Calculated properties

Crystal & Case & Theory & E$_{TS}$ − E$_{IS}$, with the adsorbed reactant as initial state [eV] & Apparent activation energy relative to the gas-phase reactant [eV] \\
\hline
reaction Ru(dmpd)2* → Ru(CH3C(CH)CHC(CH2)CH3)(dmpd)* + H* on Ru(10-15) & dmpd: 2,4-dimethylpentadienyl & RPBE//rev-vdW-DF2 & 0.06 & -1.22 \\